Calculated properties

Calculations on a thin film exposing the (111) face of In<sub>2</sub>Ti<sub>6</sub>N (thickness t ≈ 10 Å (ordered-cell indices), Sc substitution at the outermost In sites) with r²SCAN (remark: doubtful) yield an electron work function of 3.88 eV.